r2SCAN+rVV10 predicts that SiMe3(NHSiMe3) adsorbed on bare rutile SnO2(110) (molecular adsorbate, areal density 0.78 nm⁻²) (remark: at best metastable, as a reacted form is lower in r2SCAN+rVV10) has a shortest bond from adsorbate N to surface Sn of 2.38 Å, a shortest hydrogen bond (N-H···O, from the adsorbate's H to the acceptor) of 1.95 Å, a largest change in Si-N bond length on adsorption of 0.103 Å, a largest change in N-H bond length on adsorption of 0.036 Å and a largest change in Si-C bond length on adsorption of -0.016 Å.